Relaxed structures from a DFT study of one N2 molecule in amorphous GeO2

They can include metastable forms, forms that only their symmetry keeps from distorting, and reference structures, such as a clean host or a free molecule. Many lattices were held, and may come from another functional. Learned potentials proposed many of the starting structures, and made any amorphous part.

A cell of the film with one added N2 (36 Ge, 2 N and 72 O atoms), relaxed in r2SCAN+rVV10:
110
Lattice="11.9924 -0.0531 -0.4534 -0.0619 13.0124 -0.0189 -0.4539 0.0146 11.75" pbc="T T T"
O 10.18 2.922 -0.342
Ge 7.858 6.192 -0.261
Ge 10.527 12.735 -0.318
Ge 1.101 11.48 0.139
O 6.152 6.478 0.165
O 6.063 2.424 0.366
Ge 11.745 3.275 0.393
O 4.672 12.859 0.533
O 11.719 0.781 0.589
O 11.638 5.05 0.601
O 9.129 12.617 0.72
O 8.766 5.515 1.045
O 4.507 10.083 1.006
Ge 8.378 11.046 0.969
Ge 5.199 11.575 1.597
Ge 10.401 5.723 1.663
Ge 5.498 3.139 1.847
O 4.107 4.25 1.761
O 9.579 10.089 1.808
O 6.91 11.315 1.876
O 1.225 11.745 1.873
O 10.595 7.432 1.994
O 2.495 1.183 2.101
Ge 0.903 0.423 2.297
O 6.827 4.133 2.423
O 0.01 2.782 2.529
Ge 9.553 8.622 2.757
O 7.835 8.252 2.896
O 5.093 1.889 3.044
O 4.454 12.105 3.091
Ge 3.803 0.714 3.215
O 10.471 4.845 3.195
Ge 3.662 4.774 3.379
Ge 11.187 3.266 3.539
O 3.042 6.408 3.551
O 5.25 8.063 3.938
O 0.346 0.468 3.955
O 2.574 3.541 3.989
O 9.865 2.223 4.065
Ge 6.724 4.612 4.119
Ge 6.934 7.784 4.337
O 10.231 8.998 4.321
O 5.023 4.738 4.497
O 7.478 6.12 4.601
O 3.075 0.621 4.827
Ge 3.82 7.435 4.764
O 1.485 11.13 4.787
O 7.386 3.26 4.971
Ge 1.45 12.846 5.101
O 2.574 8.589 5.199
O 0.229 3.242 5.408
Ge 9.007 2.837 5.459
Ge 1.917 3.646 5.606
O 7.342 8.777 5.731
Ge 10.971 8.352 5.757
O -0.201 6.865 6.012
Ge 1.771 9.916 6.013
O 9.896 4.219 6.111
O 2.102 5.31 6.1
O 4.444 6.705 6.25
O 0.983 0.318 6.71
O 0.225 9.512 6.741
O 8.602 1.743 6.771
O 2.642 2.697 6.87
O 9.792 8.091 7.02
Ge 0.994 6.206 7.113
O 5.843 1.454 7.332
Ge 8.069 8.299 7.253
O 2.612 10.787 7.269
O 7.005 4.119 7.499
Ge 1.996 1.317 7.74
Ge 7.263 2.385 7.742
Ge 10.554 4.42 7.731
O 7.166 6.908 7.848
Ge 3.862 7.266 7.8
O 4.552 8.881 7.833
O 2.088 7.326 7.929
O 5.304 11.612 7.89
O 0.193 5.099 8.217
Ge 4.01 10.475 8.272
Ge 5.063 0.271 8.355
O 3.325 0.38 8.368
Ge 7.709 5.376 8.499
O 10.574 2.922 8.629
O 9.464 5.499 8.578
O 7.908 9.471 8.551
O 1.035 1.839 9.09
O 4.523 6.381 9.178
O 7.804 2.313 9.413
Ge 9.501 2.22 9.815
O 9.907 0.52 9.912
N -0.329 7.732 9.887
O 5.637 0.6 9.978
O 3.616 10.743 9.956
O 7.209 5.099 10.148
Ge 7.412 9.081 10.186
O 5.689 8.808 10.318
N 11.337 7.682 10.496
Ge 4.794 7.322 10.654
Ge 1.508 1.614 10.767
O 3.199 2.071 10.871
O 8.21 7.688 10.929
O 1.308 12.897 11.036
O 3.236 7.986 11.102
O 7.709 10.555 11.059
O 10.921 11.256 11.068
Ge 4.662 1.216 11.279
Ge 3.136 9.731 11.307
O 1.416 10 11.479
O 0.683 2.918 11.624

A cell of the film with one added N2 (36 Ge, 2 N and 72 O atoms), relaxed in r2SCAN+rVV10:
110
Lattice="11.9924 -0.0531 -0.4534 -0.0619 13.0124 -0.0189 -0.4539 0.0146 11.75" pbc="T T T"
O 10.184 2.939 -0.336
Ge 7.862 6.203 -0.257
Ge 10.516 12.742 -0.316
Ge 1.086 11.474 0.128
O 6.161 6.503 0.177
O 6.06 2.427 0.362
Ge 11.752 3.287 0.396
O 4.674 12.862 0.531
O 11.711 0.784 0.592
O 11.647 5.061 0.608
O 9.119 12.62 0.721
O 8.77 5.509 1.04
O 4.487 10.087 1.003
Ge 8.375 11.044 0.962
Ge 5.194 11.572 1.591
Ge 10.401 5.721 1.668
Ge 5.5 3.138 1.847
O 4.112 4.252 1.763
O 9.578 10.088 1.8
O 6.903 11.299 1.866
O 1.218 11.737 1.863
O 10.599 7.432 1.985
O 2.492 1.177 2.096
Ge 0.902 0.414 2.29
O 6.831 4.126 2.426
O 0.014 2.79 2.53
Ge 9.557 8.623 2.75
O 7.845 8.237 2.893
O 5.091 1.887 3.042
O 4.454 12.104 3.087
Ge 3.801 0.711 3.211
O 10.464 4.842 3.199
Ge 3.668 4.772 3.382
Ge 11.188 3.264 3.541
O 3.051 6.406 3.559
O 0.346 0.464 3.949
O 5.269 8.058 3.95
O 2.581 3.536 3.986
O 9.872 2.22 4.075
Ge 6.73 4.605 4.122
Ge 6.953 7.776 4.342
O 10.24 8.998 4.313
O 5.029 4.735 4.501
O 7.488 6.11 4.607
O 3.073 0.618 4.822
Ge 3.834 7.433 4.769
O 1.481 11.126 4.783
O 7.391 3.253 4.976
Ge 1.449 12.842 5.096
O 2.595 8.597 5.188
O 0.232 3.245 5.409
Ge 9.012 2.838 5.468
Ge 1.925 3.631 5.603
Ge 10.99 8.337 5.736
O 7.385 8.771 5.727
O -0.173 6.855 5.972
Ge 1.783 9.914 6.007
O 9.898 4.225 6.116
O 2.119 5.288 6.115
O 4.445 6.701 6.259
N 9.755 11.774 6.608
O 0.981 0.312 6.706
O 0.242 9.491 6.732
O 8.608 1.754 6.789
O 2.648 2.68 6.866
O 9.83 8.059 7.016
Ge 1 6.198 7.099
O 5.849 1.449 7.331
Ge 8.107 8.29 7.251
O 2.614 10.793 7.264
O 6.984 4.125 7.498
N 10.35 11.605 7.533
Ge 1.995 1.306 7.74
Ge 7.258 2.394 7.747
Ge 10.547 4.431 7.741
O 7.174 6.915 7.84
Ge 3.859 7.267 7.805
O 4.543 8.884 7.829
O 2.083 7.326 7.923
O 5.308 11.61 7.892
O 0.172 5.144 8.232
Ge 4.009 10.478 8.273
Ge 5.065 0.269 8.354
O 3.326 0.372 8.368
Ge 7.69 5.38 8.502
O 7.95 9.465 8.546
O 10.582 2.93 8.635
O 9.444 5.488 8.595
O 1.032 1.832 9.086
O 4.526 6.384 9.18
O 7.803 2.342 9.417
Ge 9.5 2.241 9.822
O 9.891 0.537 9.92
O 5.639 0.606 9.975
O 3.616 10.747 9.957
O 7.18 5.119 10.149
Ge 7.435 9.08 10.177
O 5.71 8.807 10.295
Ge 4.806 7.331 10.652
Ge 1.504 1.611 10.765
O 3.195 2.067 10.865
O 8.23 7.692 10.936
O 7.717 10.558 11.048
O 1.299 12.895 11.034
O 3.246 7.992 11.093
O 10.904 11.261 11.068
Ge 4.661 1.218 11.276
Ge 3.122 9.733 11.301
O 1.399 9.993 11.462
O 0.684 2.917 11.622

A cell of the film with one added N2 (36 Ge, 2 N and 72 O atoms), relaxed in r2SCAN+rVV10:
110
Lattice="11.9924 -0.0531 -0.4534 -0.0619 13.0124 -0.0189 -0.4539 0.0146 11.75" pbc="T T T"
O 10.149 2.958 -0.315
Ge 10.487 12.777 -0.299
Ge 7.819 6.227 -0.243
Ge 1.069 11.538 0.088
O 6.124 6.533 0.205
O 6.027 2.471 0.377
Ge 11.712 3.315 0.423
O 11.695 0.809 0.606
O 11.6 5.087 0.647
O 4.622 12.924 0.564
O 9.097 12.653 0.749
O 8.715 5.499 1.042
Ge 8.341 11.081 0.98
O 4.406 10.147 1.052
Ge 5.148 11.626 1.612
Ge 10.332 5.726 1.692
O 4.081 4.306 1.78
O 9.534 10.116 1.824
O 1.239 11.77 1.826
Ge 5.467 3.187 1.859
O 6.859 11.341 1.865
O 10.503 7.438 2
O 2.469 1.224 2.12
N 1.685 8.589 2.107
Ge 0.893 0.431 2.294
O 6.8 4.17 2.443
O -0.032 2.81 2.555
Ge 9.493 8.648 2.769
N 0.911 8.909 2.838
O 7.776 8.28 2.906
O 5.064 1.947 3.066
O 4.437 12.163 3.121
Ge 3.78 0.768 3.237
O 10.391 4.847 3.223
Ge 3.64 4.815 3.403
Ge 11.137 3.28 3.563
O 3.012 6.441 3.611
O 0.327 0.449 3.95
O 2.548 3.578 3.997
O 5.225 8.086 4
O 9.836 2.221 4.106
Ge 6.703 4.641 4.141
O 10.147 9.013 4.344
Ge 6.915 7.81 4.369
O 5.002 4.782 4.52
O 7.464 6.146 4.627
O 3.047 0.687 4.847
Ge 3.806 7.447 4.832
O 1.545 11.166 4.819
O 7.354 3.279 4.985
Ge 1.439 12.882 5.117
O 2.585 8.611 5.308
O 0.197 3.269 5.42
Ge 8.968 2.852 5.489
Ge 1.885 3.673 5.611
Ge 10.942 8.379 5.752
O 7.348 8.804 5.753
O -0.2 6.911 5.983
O 9.857 4.241 6.128
O 2.07 5.332 6.122
Ge 1.751 9.952 6.061
O 4.413 6.708 6.318
O 0.947 0.357 6.717
O 0.172 9.568 6.723
O 8.556 1.774 6.811
O 2.616 2.728 6.873
O 9.794 8.081 7.04
Ge 0.959 6.238 7.116
Ge 8.072 8.316 7.274
O 5.794 1.496 7.356
O 2.528 10.801 7.374
O 6.949 4.155 7.51
Ge 1.954 1.361 7.75
Ge 7.213 2.424 7.771
Ge 10.502 4.459 7.751
Ge 3.811 7.298 7.848
O 7.131 6.946 7.861
O 4.503 8.914 7.869
O 5.248 11.657 7.876
O 2.035 7.349 7.97
O 0.125 5.176 8.237
Ge 3.976 10.512 8.31
Ge 5.012 0.308 8.373
O 3.274 0.425 8.398
Ge 7.648 5.409 8.517
O 9.402 5.521 8.604
O 7.917 9.492 8.568
O 10.535 2.963 8.653
O 1.001 1.926 9.088
O 4.484 6.419 9.223
O 7.759 2.371 9.442
Ge 9.458 2.268 9.84
O 9.851 0.564 9.936
O 5.591 0.63 9.996
O 3.675 10.803 10.008
O 7.133 5.147 10.161
Ge 7.414 9.108 10.202
O 5.691 8.839 10.335
Ge 4.772 7.373 10.686
Ge 1.474 1.689 10.763
O 3.166 2.136 10.88
O 8.2 7.713 10.96
O 1.265 12.971 11.008
O 3.215 8.045 11.118
O 7.707 10.589 11.066
O 10.882 11.303 11.07
Ge 4.62 1.265 11.293
Ge 3.097 9.786 11.319
O 1.372 10.074 11.356
O 0.651 2.973 11.647

A cell of the film with one added N2 (36 Ge, 2 N and 72 O atoms), relaxed in r2SCAN+rVV10:
110
Lattice="11.9924 -0.0531 -0.4534 -0.0619 13.0124 -0.0189 -0.4539 0.0146 11.75" pbc="T T T"
O 10.22 2.903 -0.377
Ge 7.895 6.162 -0.29
Ge 10.557 12.713 -0.349
O 6.193 6.459 0.142
Ge 1.127 11.446 0.096
O 6.09 2.396 0.34
Ge 11.781 3.258 0.364
O 4.7 12.834 0.503
O 11.748 0.757 0.562
O 11.674 5.033 0.569
O 9.158 12.599 0.689
Ge 8.413 11.027 0.947
O 8.799 5.475 1.014
O 4.516 10.059 0.98
Ge 10.433 5.698 1.63
Ge 5.221 11.546 1.564
O 4.139 4.23 1.733
Ge 5.524 3.113 1.82
O 9.616 10.075 1.792
O 6.931 11.278 1.838
O 1.256 11.706 1.832
O 10.624 7.413 1.935
O 2.523 1.149 2.07
Ge 0.935 0.382 2.258
O 6.857 4.103 2.393
O 0.04 2.769 2.499
Ge 9.589 8.595 2.72
O 7.873 8.223 2.864
O 5.117 1.864 3.019
O 4.479 12.077 3.06
Ge 3.831 0.685 3.188
O 10.505 4.833 3.169
Ge 3.696 4.757 3.351
Ge 11.217 3.251 3.507
O 3.082 6.392 3.527
O 0.37 0.441 3.915
O 2.609 3.517 3.949
O 5.3 8.044 3.924
O 9.897 2.209 4.035
Ge 6.758 4.588 4.086
Ge 6.985 7.758 4.313
O 10.275 8.945 4.286
N 9.223 12.136 4.31
O 5.058 4.718 4.468
O 7.519 6.091 4.571
Ge 3.864 7.417 4.74
O 3.095 0.596 4.796
O 1.501 11.11 4.754
O 7.418 3.238 4.942
Ge 1.467 12.825 5.071
O 2.623 8.578 5.163
N 9.878 11.917 5.182
Ge 9.039 2.825 5.43
O 0.261 3.219 5.375
Ge 1.953 3.607 5.566
Ge 11.024 8.309 5.719
O 7.419 8.747 5.702
O -0.141 6.828 5.958
Ge 1.809 9.897 5.976
O 9.93 4.205 6.082
O 2.153 5.267 6.073
O 4.475 6.681 6.228
O 1.002 0.298 6.68
O 8.639 1.72 6.735
O 0.271 9.473 6.707
O 2.674 2.663 6.835
O 9.861 8.037 6.997
Ge 1.042 6.168 7.072
Ge 8.137 8.26 7.228
O 2.641 10.772 7.235
O 5.882 1.426 7.299
O 7.04 4.092 7.467
Ge 2.02 1.291 7.711
Ge 7.3 2.358 7.711
Ge 10.589 4.401 7.704
O 7.212 6.877 7.81
Ge 3.895 7.241 7.778
O 4.575 8.86 7.805
O 2.12 7.294 7.901
O 5.332 11.59 7.858
O 0.219 5.1 8.197
Ge 4.036 10.454 8.241
Ge 5.092 0.249 8.322
O 3.353 0.357 8.336
Ge 7.742 5.347 8.472
O 7.972 9.434 8.523
O 10.612 2.894 8.587
O 9.495 5.464 8.564
O 1.064 1.817 9.062
O 4.564 6.358 9.151
O 7.844 2.288 9.38
Ge 9.542 2.2 9.782
O 9.945 0.499 9.882
O 5.666 0.577 9.945
O 3.652 10.72 9.928
O 7.23 5.075 10.117
Ge 7.469 9.05 10.158
O 5.743 8.781 10.281
Ge 4.84 7.302 10.625
Ge 1.54 1.589 10.737
O 3.23 2.045 10.84
O 8.26 7.653 10.904
O 7.762 10.521 11.037
O 10.945 11.232 11.035
O 1.336 12.872 11.006
O 3.28 7.963 11.068
Ge 4.693 1.189 11.25
Ge 3.16 9.705 11.272
O 1.437 9.965 11.428
O 0.718 2.892 11.596

A cell of the film with one added N2 (36 Ge, 2 N and 72 O atoms), relaxed in r2SCAN+rVV10:
110
Lattice="11.8712 0.3366 -0.1429 0.3368 11.5012 -0.1644 -0.1429 -0.1642 11.8324" pbc="T T T"
O 8.286 4.342 -0.084
O 2.4 9.647 -0.057
Ge 5.83 9.555 -0.117
O 5.597 3.508 0.208
Ge 3.197 8.115 0.218
O 3.163 2.01 0.456
O 10.519 2.698 0.47
Ge 8.932 5.824 0.663
O 4.833 8.424 0.77
O 7.279 9.83 0.781
O 7.779 1.798 0.978
Ge 11.973 11.276 0.97
O 1.16 3.543 1.256
O 10.294 11.58 1.309
Ge 6.517 2.879 1.528
Ge 11.327 3.869 1.541
O 7.626 6.624 1.515
O 2.436 7.201 1.485
O 10.362 5.331 1.604
Ge 1.97 2.022 1.739
O 0.884 0.652 1.824
O 4.797 5.718 2.028
O 0.275 9.469 2.089
Ge 8.721 0.994 2.231
O 9.344 8.782 2.282
Ge 7.869 9.723 2.426
O 5.451 1.877 2.488
O 7.142 4.135 2.59
Ge 6.483 5.744 2.573
Ge 3.467 6.617 2.78
Ge 10.924 9.077 2.991
O 8.128 11.353 2.994
O 11.67 3.273 3.17
O 2.758 1.901 3.305
O 11.473 7.434 3.296
O 9.097 2.211 3.409
O 4.178 7.994 3.607
O 6.721 9.261 3.645
O 2.223 5.761 3.714
Ge 4.389 2.296 3.799
O 6.573 6.475 4.165
Ge 10.458 2.803 4.314
O 4.414 4.013 4.251
Ge 5.755 8.031 4.376
Ge 0.956 6.729 4.467
O 10.659 10.008 4.473
O 1.672 8.3 4.854
O 9.877 4.28 5.064
O 4.972 1.494 5.267
O 11.037 1.662 5.511
O 7.136 3.424 5.523
Ge 3.854 4.484 5.856
O 0.245 6.006 5.908
O 3.89 6.227 5.85
O 2.203 3.998 6.115
O 5.526 8.444 6.068
Ge 8.603 4.06 6.239
Ge 10.414 9.759 6.199
O 2.315 10.703 6.316
Ge 5.928 2.474 6.394
Ge 1.707 9.067 6.415
O 9.332 8.381 6.472
O 9.785 11.291 6.83
O 8.286 5.636 6.906
Ge 10.192 1.392 7.047
Ge 1.057 4.939 7.038
Ge 4.359 7.481 6.977
O 11.965 9.425 6.96
O 4.838 3.693 7.076
O 9.09 2.748 7.344
O 2.912 8.334 7.5
O 6.656 1.423 7.583
Ge 9.056 7.057 7.599
O 2.155 1.609 7.699
O 0.058 3.7 7.759
Ge 2.884 11.419 7.815
O 1.898 5.895 8.248
O 4.529 10.919 8.226
O 5.125 6.68 8.309
O 11.34 1.419 8.376
O 10.536 6.616 8.456
Ge 0.761 2.277 8.551
O 7.903 7.472 8.836
Ge 7.09 1.857 9.242
O 1.988 10.997 9.289
O 6.492 3.51 9.399
N 9.572 9.718 9.377
Ge 6.318 7.168 9.483
O 0.759 8.354 9.578
Ge 1.519 6.763 9.719
O 4.014 1.684 9.771
Ge 4.75 0.109 9.931
O 8.715 1.861 9.947
O 10.329 4.183 9.989
O 6.462 0.444 10.068
Ge 10.607 5.915 10.078
O 5.988 8.76 10.11
O 1.292 2.706 10.168
N 9.145 10.107 10.327
O 3.686 4.267 10.39
Ge 1.259 9.84 10.361
O 3.046 7.041 10.543
Ge 5.454 4.307 10.577
Ge 2.957 2.684 10.745
O 0.403 5.821 10.708
O 6.128 5.929 10.723
Ge 9.341 3.11 10.985
O 11.81 10.972 11.049
O 9.457 6.66 11.203
O 4.741 10.808 11.287

A cell of the film with one added N2 (36 Ge, 2 N and 72 O atoms), relaxed in r2SCAN+rVV10:
110
Lattice="11.8712 0.3366 -0.1429 0.3368 11.5012 -0.1644 -0.1429 -0.1642 11.8324" pbc="T T T"
O 8.305 4.318 -0.121
Ge 5.799 9.545 -0.133
O 2.36 9.632 -0.057
O 5.695 3.434 0.094
Ge 3.169 8.1 0.189
O 10.558 2.679 0.36
O 3.226 2.213 0.494
Ge 8.925 5.791 0.667
O 4.808 8.395 0.735
O 7.309 9.686 0.698
O 7.854 1.768 1.036
Ge 12.018 11.305 1.022
O 1.104 3.596 1.329
Ge 6.545 2.846 1.475
Ge 11.263 3.809 1.532
O 7.629 6.599 1.529
O 2.448 7.144 1.451
O 1.078 0.619 1.623
Ge 1.99 2.102 1.726
O 10.296 5.26 1.67
O 10.47 11.732 1.685
O 4.818 5.636 1.977
O 0.357 9.491 2.121
O 9.428 8.813 2.191
Ge 8.675 0.967 2.372
O 5.429 1.907 2.439
Ge 7.88 9.619 2.354
O 7.183 4.093 2.539
Ge 6.492 5.686 2.569
N 4.336 10.692 2.57
Ge 3.486 6.537 2.73
O 8.01 11.257 2.933
Ge 10.966 9.118 2.986
O 11.506 3.025 3.093
O 2.743 2.029 3.311
O 11.505 7.473 3.292
N 3.515 10.635 3.318
O 4.224 7.884 3.575
O 6.814 9.08 3.61
O 8.892 2.076 3.699
O 2.227 5.74 3.694
Ge 4.402 2.354 3.77
O 6.565 6.352 4.188
O 4.443 4.059 4.259
Ge 10.365 2.74 4.359
Ge 0.993 6.75 4.449
Ge 5.784 7.929 4.372
O 10.632 10.037 4.465
O 1.737 8.306 4.852
O 9.867 4.271 5.071
O 5.003 1.52 5.211
O 11.054 1.681 5.578
O 7.093 3.523 5.575
Ge 3.835 4.479 5.864
O 0.248 6.021 5.87
O 3.844 6.222 5.882
O 5.531 8.412 6.039
O 2.179 3.991 6.092
Ge 10.431 9.774 6.192
Ge 8.596 4.092 6.265
Ge 5.917 2.488 6.385
Ge 1.727 9.065 6.419
O 2.253 10.729 6.376
O 9.321 8.429 6.495
O 8.309 5.67 6.948
O 11.971 9.35 6.926
O 9.841 11.286 6.905
Ge 1.048 4.958 7.008
Ge 4.367 7.474 6.983
Ge 10.197 1.412 7.104
O 4.778 3.649 7.088
O 9.052 2.747 7.344
O 6.637 1.396 7.543
O 2.942 8.359 7.511
Ge 9.063 7.105 7.622
O 2.111 1.626 7.745
O 0.043 3.745 7.763
Ge 2.809 11.434 7.886
O 1.886 5.928 8.212
O 5.186 6.66 8.276
O 4.453 10.917 8.282
O 11.307 1.5 8.462
O 10.546 6.672 8.472
Ge 0.742 2.343 8.593
O 7.929 7.577 8.86
Ge 7.087 1.844 9.195
O 6.529 3.518 9.31
O 1.891 11.024 9.351
Ge 6.34 7.204 9.468
O 0.708 8.363 9.573
Ge 1.494 6.782 9.686
O 3.993 1.699 9.778
O 8.704 1.834 9.915
O 10.309 4.195 9.908
Ge 4.729 0.126 9.954
O 6.446 0.453 10.05
Ge 10.613 5.919 10.07
O 5.881 8.772 10.07
O 1.317 2.808 10.187
O 3.762 4.323 10.348
Ge 1.167 9.839 10.4
Ge 5.529 4.319 10.52
O 3.026 7.061 10.497
Ge 2.994 2.77 10.733
O 0.412 5.813 10.689
O 6.21 5.936 10.691
Ge 9.353 3.103 10.911
O 11.682 10.89 11.12
O 9.486 6.634 11.234
O 4.754 10.843 11.33

A cell of the film with one added N2 (36 Ge, 2 N and 72 O atoms), relaxed in r2SCAN+rVV10:
110
Lattice="11.8712 0.3366 -0.1429 0.3368 11.5012 -0.1644 -0.1429 -0.1642 11.8324" pbc="T T T"
Ge 5.83 9.548 -0.195
O 8.341 4.369 -0.102
O 2.358 9.622 -0.087
O 5.725 3.442 0.109
Ge 3.206 8.108 0.132
O 10.588 2.678 0.358
O 3.247 2.186 0.529
O 7.355 9.676 0.617
Ge 8.995 5.803 0.727
O 4.824 8.441 0.715
Ge 12.003 11.251 1.004
O 7.905 1.818 1.063
O 2.443 7.08 1.312
O 1.147 3.534 1.405
Ge 6.562 2.854 1.498
O 7.661 6.6 1.546
O 1.073 0.559 1.565
Ge 11.297 3.759 1.571
O 10.459 11.706 1.66
Ge 2.011 2.011 1.757
O 10.326 5.207 1.751
O 4.81 5.644 1.937
O 0.321 9.45 2.127
O 9.383 8.781 2.245
Ge 7.844 9.616 2.303
Ge 8.686 0.956 2.385
O 5.463 1.865 2.429
O 7.161 4.106 2.577
Ge 6.479 5.704 2.551
Ge 3.433 6.521 2.645
O 7.985 11.247 2.892
Ge 10.928 9.11 3.015
O 11.519 2.906 3.098
O 2.79 1.809 3.321
O 11.467 7.47 3.335
O 6.632 9.126 3.438
O 4.095 7.92 3.466
O 2.178 5.747 3.634
O 8.909 2.003 3.762
Ge 4.422 2.272 3.762
O 4.376 3.999 4.186
O 6.475 6.412 4.151
Ge 5.65 7.975 4.262
Ge 10.392 2.682 4.388
Ge 0.986 6.759 4.455
O 10.617 10.05 4.488
O 1.717 8.322 4.85
O 9.914 4.242 5.046
O 5.071 1.52 5.223
O 11.091 1.663 5.633
O 7.109 3.593 5.567
Ge 3.783 4.458 5.784
O 3.777 6.203 5.824
O 0.266 6.041 5.897
O 5.381 8.433 5.927
O 2.132 3.959 6.028
Ge 8.638 4.112 6.242
Ge 10.46 9.794 6.221
N 7.197 10.55 6.191
Ge 5.933 2.558 6.374
Ge 1.75 9.077 6.418
O 2.322 10.727 6.358
O 9.389 8.423 6.543
O 8.387 5.697 6.911
Ge 4.334 7.436 6.933
O 4.745 3.69 7.031
Ge 1.057 4.938 7.002
O 12.008 9.414 6.951
O 9.873 11.295 6.957
Ge 10.208 1.426 7.151
N 7.092 10.164 7.227
O 9.068 2.771 7.334
O 2.93 8.321 7.515
O 6.641 1.519 7.577
Ge 9.122 7.098 7.663
O 2.077 1.636 7.766
O 0.047 3.752 7.79
Ge 2.803 11.449 7.886
O 1.949 5.867 8.2
O 5.26 6.653 8.172
O 4.453 10.969 8.295
O 11.282 1.532 8.534
O 10.603 6.682 8.519
Ge 0.729 2.357 8.645
O 7.984 7.486 8.931
Ge 7.064 1.945 9.232
O 6.484 3.609 9.333
O 1.858 10.995 9.318
Ge 6.339 7.205 9.433
O 0.714 8.316 9.558
Ge 1.556 6.761 9.654
O 3.971 1.747 9.795
O 8.69 1.91 9.922
O 10.346 4.22 9.935
Ge 4.727 0.182 9.964
O 5.872 8.785 9.999
O 6.437 0.538 10.068
Ge 10.688 5.934 10.118
O 1.302 2.802 10.244
O 3.723 4.357 10.446
O 3.102 7.113 10.412
Ge 1.154 9.803 10.374
Ge 5.494 4.372 10.573
O 0.507 5.784 10.687
O 6.139 6.002 10.712
Ge 2.977 2.784 10.791
Ge 9.378 3.14 10.935
O 11.657 10.823 11.104
O 9.616 6.651 11.333
O 4.777 10.855 11.32

A cell of the film with one added N2 (36 Ge, 2 N and 72 O atoms), relaxed in r2SCAN+rVV10:
110
Lattice="11.8712 0.3366 -0.1429 0.3368 11.5012 -0.1644 -0.1429 -0.1642 11.8324" pbc="T T T"
Ge 5.799 9.494 -0.169
O 8.314 4.356 -0.132
O 10.726 2.798 -0.02
O 2.318 9.777 -0.033
O 5.65 3.579 0.196
Ge 3.095 8.259 0.342
O 3.133 2.235 0.476
O 7.363 9.211 0.52
Ge 8.923 5.825 0.678
O 4.742 8.548 0.847
O 7.943 1.934 1.027
Ge 11.892 11.279 1.009
Ge 11.152 3.707 1.425
Ge 6.572 2.916 1.494
O 0.925 0.615 1.614
O 1.025 3.491 1.648
O 10.344 5.255 1.583
O 7.655 6.598 1.61
O 10.269 11.541 1.585
Ge 1.968 1.992 1.75
O 2.427 7.357 1.668
O 4.83 5.776 2.104
O 9.483 8.747 2.127
O 0.331 9.496 2.124
Ge 7.886 9.439 2.186
Ge 8.516 0.856 2.296
O 5.474 1.913 2.407
O 7.643 11.151 2.378
O 7.186 4.116 2.621
O 10.724 2.567 2.684
Ge 6.513 5.716 2.662
Ge 3.551 6.738 2.869
Ge 10.957 9.111 2.997
O 2.836 1.705 3.25
O 11.486 7.475 3.375
O 4.333 8.086 3.68
O 7.052 9.011 3.66
Ge 4.428 2.241 3.757
O 2.326 5.874 3.819
O 8.535 1.614 3.888
Ge 9.969 2.561 4.241
O 4.318 3.941 4.253
N 0.482 4.015 4.256
O 6.592 6.362 4.285
O 10.554 10.087 4.425
Ge 1.017 6.835 4.495
Ge 5.91 7.992 4.452
N 0.896 3.063 4.657
O 9.66 4.194 4.82
O 1.702 8.446 4.797
O 5.085 1.434 5.186
O 10.884 1.691 5.471
O 7.053 3.571 5.547
O 4.085 6.233 5.796
Ge 3.94 4.497 5.887
O 0.371 6.229 6.024
O 5.66 8.457 6.13
Ge 8.564 4.172 6.193
Ge 10.415 9.868 6.168
Ge 5.963 2.441 6.344
O 2.322 4.151 6.378
Ge 1.737 9.143 6.393
O 2.317 10.788 6.397
O 9.3 8.528 6.471
O 8.384 5.766 6.849
O 11.974 9.501 6.897
O 9.801 11.353 6.916
Ge 4.419 7.5 6.958
Ge 10.145 1.485 7.064
O 4.841 3.585 7.081
Ge 1.113 5.12 7.152
O 9.05 2.864 7.294
O 2.944 8.331 7.417
O 6.699 1.391 7.524
Ge 9.046 7.211 7.595
O 2.129 1.693 7.749
O 0.049 3.853 7.727
Ge 2.471 0.003 8.085
O 5.13 6.63 8.283
O 11.304 1.594 8.375
O 1.929 5.987 8.419
O 4.43 10.948 8.356
Ge 0.738 2.436 8.54
O 10.526 6.893 8.495
O 7.864 7.615 8.817
Ge 7.069 1.872 9.178
O 6.499 3.533 9.357
Ge 6.293 7.209 9.449
O 1.845 11.129 9.367
O 0.754 8.443 9.563
O 10.103 4.415 9.691
O 3.989 1.732 9.827
O 8.709 1.899 9.816
Ge 1.464 6.855 9.848
Ge 4.731 0.163 10.014
O 5.704 8.751 10.011
O 6.448 0.497 10.063
O 1.289 2.904 10.148
Ge 10.516 6.081 10.062
O 3.743 4.36 10.363
Ge 1.13 9.929 10.405
Ge 5.507 4.358 10.554
Ge 2.952 2.816 10.725
Ge 9.332 3.232 10.742
O 6.204 5.971 10.701
O 2.954 7.095 10.73
O 0.295 5.916 10.779
O 11.591 10.892 11.097
O 9.395 6.738 11.259
O 4.857 10.878 11.407
